First-principles data

Formula	Symmetry	Case	Functional	Remark	Result
monoclinic ZrO$_2$	-	complex formed by Ca substituting for Zr and H at an interstitial site, ground-state structure at each charge state q	r²SCAN	the pair may not be bound; not checked against measurements	relaxation volume (charge -3, Fermi level at the valence band top) 14.3 Å³; relaxation volume (charge -3, Fermi level at the conduction band bottom) 14.0 Å³; slope of the formation energy with tensile biaxial strain in the (001) plane (charge -3, Fermi level at the valence band top) -239 meV/%; slope of the formation energy with tensile strain under uniaxial stress along [100] (charge -3, Fermi level at the valence band top) -181 meV/%
hexagonal La$_2$O$_3$	No. 164	complex formed by Y substituting for La and a La vacancy, charge -3, atom: Y with 5 O at 2.19 to 2.50 Å, part of the defect	r²SCAN	-	Bader charge of Y (ground state) 2.15 e
O-deficient, Ho-doped monoclinic HfO$_2$ (P21/c), 6.25% of cation sites holding Ho and 1.56% of O sites empty for charge neutrality	-	zero stress, one Hf$_{30}$Ho$_2$O$_{63}$ special quasirandom structure (SQS)	r²SCAN	not checked against measurements	energy relative to the polar Pca21 phase -52.3 meV per formula unit
bare, unpassivated ($\bar{1}$11) surface of the monoclinic polymorph of HfO$_2$	-	surface Hf atom (bonded to 6 O, and to Cl of the adsorbate; 1.4 Å below the adsorbate-free surface's top heavy atom; Hf-O 2.10 to 2.19 Å, Hf-adsorbate Cl 2.67 Å) beside the adsorbed product of the step SiCl3* → SiCl2* + Cl* (earlier: Si2Cl6 dissociates at its bond to SiCl3; SiCl3 = trichlorosilyl), surface concentration Γ = 0.76 nm⁻²	r²SCAN ΔSCF on r²SCAN+rVV10 geometries	its lab check passed, but had no case like this; its calibration, in a metal, may not carry over; the product may have lower forms; less sure for a transition metal in a compound	core-level Hf 4f7/2 binding energy (from the vacuum level of the adsorbate-free surface, calibrated to one measured line) 22.04 eV
Li migration in bulk fcc Rh	-	-	GGA-PBEsol	the same calculation in r2SCAN missed its lab check	energy of the substitutional Li above the most stable state of Li there 0.00 eV; energy of the pair of substitutional Li and a vacancy on Rh sites above the most stable state of Li there 2.03 eV; energy of the Li interstitial or interstitialcy above the most stable state of Li there 3.23 eV
decomposition of surface-bound H$_2$O to surface-bound OH and H on Mo(110) with 1.7 coadsorbed C$_6$H$_6$ per nm²	-	supercell area of 1.75 nm²	harmonic transition-state theory on r²SCAN+rVV10//rev-vdW-DF2	the same calculation in rev-vdW-DF2 missed its lab check on clean surfaces' barriers	log10 of the forward rate constant in s⁻¹ (200 °C) 10.2; log10 of the forward rate constant in s⁻¹ (300 °C) 10.6; log10 of the forward rate constant in s⁻¹ (400 °C) 10.9; log10 of the backward rate constant in s⁻¹ (300 °C, per site at unit coverages) -2.7
zinc-blende BN	-	complex formed by C substituting for B and a N vacancy, charge +1, spin 1/2, about C3v symmetry, nucleus: B with 3 N at 1.52 to 1.54 Å, 2.75 Å from the atom with the most spin, mean of 3 alike	HSE	in a test radical the isotropic part was over 25% off the all-electron value	principal ¹¹B hyperfine value (smallest in size) 26.6 MHz; principal ¹¹B hyperfine value (middle in size) 26.6 MHz; principal ¹¹B hyperfine value (largest in size) 41.6 MHz; core-polarization part of the isotropic ¹¹B hyperfine coupling -5.21 MHz
gas-phase reaction GaH2(SiH3) → GaH + SiH4	-	-	transition-state theory on CCSD(T)//PBE0-D3(BJ)	not checked against measurements	log10 of the high-pressure rate constant in s⁻¹ (300 °C) -1.2; log10 of the high-pressure rate constant in s⁻¹ (400 °C) 0.8
rutile SnO$_2$	No. 136	Zn substituting for Sn, charge 0, spin 1, about C2v symmetry, nucleus: O with 2 Sn at 2.03 Å and 1 Zn at 2.08 Å, 2.92 Å from the atom with the most spin, mean of 2 alike	HSE	a lower, rearranged state exists	isotropic ¹⁷O hyperfine coupling a -2.31 MHz; axial ¹⁷O hyperfine coupling b (A∥ = a + 2b) -1.93 MHz; quadrupole coupling eQVzz/h of ¹⁷O 6.13 MHz; field-gradient asymmetry η 0.36; net spin on the atom (in its Voronoi cell) 0.028 electrons; net s spin on the atom (in its PAW sphere) 0.001 electrons
amorphous Ga-Zn mixed oxide with a molar Ga-to-Zn ratio of 2:1	-	O atom (bonded to 2 Ga and 1 Zn; 3.19 Å from the defect) at an O vacancy (charge +2; the missing O was bonded to 2 Ga and 1 Zn; nearest metals Ga at 2.0 Å, Ga at 2.3 Å, Zn at 2.5 Å, Ga at 3.1 Å and Ga at 3.4 Å)	LAK on r²SCAN geometries	such values missed their lab check; a learned potential made the glass; includes a lasting rearrangement of the glass	quadrupole coupling C_Q of ¹⁷O 4.19 MHz
4H-SiC	-	complex formed by vanadium substituting for Si and the C self-interstitial, 4H polytype, charge +1, spin 1, on the quasi-cubic site of Si, about C3v symmetry, nucleus: Si with 4 C at 1.86 to 1.92 Å, 3.93 Å from the atom with the most spin, mean of 3 alike	DD-PBE0 on HSE06 geometries	the ground state is unsure	net spin on the atom (in its Voronoi cell) 0.022 electrons
N1 Zr1	No. 225	under equibiaxial tensile strain in the (111) plane, relaxed along the normal	r²SCAN	-	distance between the Zr-N neighbours that the load stretches most (at 10% biaxial strain) 2.401 Å